{"compound": "TiZr2C2", "space_group": "Immm, orthorhombic", "system": "(001) biaxial strain, ε = +1%", "method": "r2SCAN meta-GGA", "unit-cell parameter a [Å]": 3.257, "b [Å]": 4.755, "c-axis length [Å]": 9.473, "crystal density [g/cm^3]": 5.758, "⟨dNN⟩ [Å]": 2.234, "min. Ti–1NN distance [Å]": 2.225}
{"compound": "AuNi2InSn4", "space_group": "P-3m1", "system": "-0.5% biaxial strain in the (11-20) plane", "method": "r2SCAN meta-GGA", "unit-cell parameter a [Å]": 4.228, "c-axis length [Å]": 10.58, "crystal density [g/cm^3]": 9.125, "⟨dNN⟩ [Å]": 2.634, "min. In–1NN distance [Å]": 2.648, "d_max from In to its first coordination shell [Å]": 2.648}